Calculated properties

Pd5 Ta1 (Cmmm), ε_biax = +1.6% in the (010) plane
functional: MACE-MPA-0 (machine-learned potential)
atomic volume: 15.8 Å³ per atom

Ag1 Li1 Se1 (Cmme)
functional: DFT-PBEsol
formation energy per atom: -0.61 eV per atom

Cd3 Mg2 Se1 Te4 (R3m)
functional: PET-MAD-S 1.6 (machine-learned potential)
formation energy per atom: -0.82 eV per atom

Cs2 Na2 S1 Te1 (P4mm)
functional: HLE17
electron effective mass m*: 0.33 m0

InTaO4 (Cmmm)
functional: DFT-HSE06
theoretical density: 8.074 g/cc
average nearest-neighbor distance: 2.000 Å
cell parameter a: 6.740 Å
b lattice parameter: 6.995 Å
lattice constant c: 3.139 Å
average distance from the In site to its 6 nearest neighbors: 2.154 Å

Cu1 Mg1 Ti1 Zn1 (F4̄3m)
functional: DFT (LDA)
electronic density of states near the Fermi level (within about 0.2 eV): 0.505 states/eV per atom
mean Fermi velocity ⟨vF⟩: 4.422 10⁵ m/s

magnesium metasilicate (Pmma)
functional: r2SCAN+rVV10
electron effective mass m*: 0.43 m0

Co3 Ni1 Ru2 Ta2 (C2/m)
functional: DFT-HSE06
formation energy per atom: 0.00 eV per atom

RbTlPdF3Br (Pm), +2% biaxial strain in the (001) plane
functional: DFT-r2SCAN
mean electronic dielectric constant ε∞: 3.142
zero-frequency electronic refractive index (directional average): 1.772

As1 B5 N4 (I4̄)
functional: DFT-PBEsol
zero-frequency electronic refractive index (directional average): 2.466
birefringence (ne − no): -0.022

K3Nb2BiO9 (P-3m1)
functional: DFT-PBEsol
formation energy per atom: -2.12 eV per atom

Cd1 Hg1 Se2 Te2 Zn2 (Cm)
functional: PET-OMat-S (machine-learned potential)
polycrystalline shear wave velocity: 1.723 km s⁻¹
elastic Debye temperature θD: 185.0 K